Computed values

Cs2K2CdP2 (R-3m), neutral K-on-Cs antisite, 49-atom cell
functional: B3PW91
calculated max. energy gap near EF: 1.790 eV
calculated occupied-unoccupied gap: 1.790 eV

Y5RuCu4 (No. 123), (110) facet, slab thickness = 9.6 Å
functional: DFT (PBEsol)
work function φ: 3.40 eV

Ba2Y2O5 (No. 12)
functional: MACE-MPA-0 (machine-learned potential)
mean atomic volume: 18.0 Å³/atom

ordered SnS1.5Se0.5 (No. 156), Te_S (site 4 of 6), 1/18 substitution
functional: r2SCAN meta-GGA
remark: doubtful: it includes the strain energy of another functional's geometry
energy of substitution: 0.74 eV

HgZn2S3 (No. 44)
functional: r2SCAN meta-GGA
mean atomic volume: 21.5 Å³/atom

LaCu6Si2 (No. 123), neutral V_Si, pure-element reservoirs, 36-atom supercell
functional: HSE06 hybrid DFT
remark: doubtful: it includes the strain energy of another functional's geometry
defect formation energy: 1.98 eV

Ni8Si7Ge (R3)
functional: DFT-LDA
remark: doubtful: it includes the strain energy of another functional's geometry
energy relative to the composition-weighted average of NiSi and NiGe in their P213 forms: 8.040 meV per atom

Pb4STe3 (C2/m), (100) surface, 21.8 Å film
functional: WC
CBM depth below vacuum: 4.39 eV

CoNi3 (No. 187), (11-20) facet, slab thickness = 4.9 Å
functional: DFT (PBEsol)
work function φ: 4.55 eV

MoPt4 (No. 139), (110) facet, slab thickness = 3.9 Å
functional: DFT (PBEsol)
work function φ: 5.44 eV

Ti2ZnGa (No. 123), neutral Ga_Zn, pure-element reservoirs, 32-atom supercell
functional: r2SCAN+D3(BJ)-ATM
defect formation energy: -0.60 eV

Ir5CoAl4 (No. 123), (110) facet, slab thickness = 4.2 Å
functional: DFT (PBEsol)
calculated E_gap: 0.00 eV

LaZn3N3 (P63/mmc), neutral Zn vacancy (3-fold site), 42-atom cell
functional: DFT (PBEsol)
remark: doubtful: the moment doesn't fit the electron count, so bands are partly filled on this k-mesh
calculated max. energy gap near EF: 0.497 eV
calculated occupied-unoccupied gap: 0.000 eV

La2Pt8NiPd (P-6m2)
functional: r2SCAN-L
mean atomic volume: 18.6 Å³/atom

Ba2Ag2AsSb (No. 187), (11-20) facet, slab thickness = 4.7 Å
functional: r2SCAN+D3(BJ)-ATM
surface energy per unit area: 0.79 J m⁻²

Ti4Nb3Pd (No. 47), neutral V_Nb (14-fold site), pure-element reservoirs, 32-atom supercell
functional: r2SCAN+SOC
remark: doubtful: it includes the strain energy of another functional's geometry
defect formation energy: 2.22 eV

Ta4NbGe3 (No. 140), (010) facet, slab thickness = 10.1 Å
functional: DFT (PBEsol)
electronic density of states near the Fermi level (within about 0.2 eV): 0.775 states/eV per atom

LaCe2Sn3Bi6 (No. 12)
functional: PET-OMat-S (machine-learned potential)
polycrystalline shear wave velocity: 1.281 km s⁻¹
θD from elastic constants: 139.1 K

PdAgZn2 (P4/mmm)
functional: PET-MAD-S 1.6 (machine-learned potential)
mean atomic volume: 14.8 Å³/atom

WPt14Pd (No. 123)
functional: BEEF-vdW
electronic density of states near the Fermi level (within about 0.4 eV): 1.226 states/eV per atom

LaPtPdIn (P-6m2)
functional: HSE06 hybrid DFT
calculated E_gap: 0.00 eV

HfZrCoSi2 (No. 12), (010) facet, slab thickness = 7.7 Å
functional: HSE06 hybrid DFT
work function φ: 4.29 eV

Pt2Te (No. 194)
functional: r2SCAN+SOC
remark: doubtful: it includes the strain energy of another functional's geometry
formation energy from the elements: -0.14 eV atom⁻¹

KHS (No. 160), (11-20) facet, slab thickness = 9.8 Å
functional: DFT-LDA
valence band maximum below the vacuum level: 5.08 eV